DFT results

Within ωB97M-V//r2SCAN+rVV10, (dimethylamino)dimethyl(octyl)silane adsorbed on amorphous SiO₂ surface bearing 4.1 OH groups per nm² (2.90 nm² surface unit cell) (remark: not checked against measurements; crowded by its periodic images; one patch of a glass that a learned potential made; the slab has a lower form) is found to have a molecular adsorption energy (negative if bound) of -1.33 eV.